Simulation summary

cubic MnPd2Pb (Fm-3m, #225) was studied in r2SCAN+SOC, where its density of states N(E) averaged over approximately EF ± 0.2 eV equals 0.441 states/eV per atom, its highest spin moment of any atom equals 4.231 μB and its largest single-atom μ_orb (magnitude) equals 0.008 μB.